First-principles data

crystal  space group  system  theory  surface energy [J/m²]
LaIrP  I41md  (110) surface, 4.4 Å film  GGA-PBEsol  1.21